Q: What does DFT-r2SCAN give for the (110) surface of RaO (Fm-3m) (10.0 Å film)?
A: The specific surface energy is 0.82 J/m².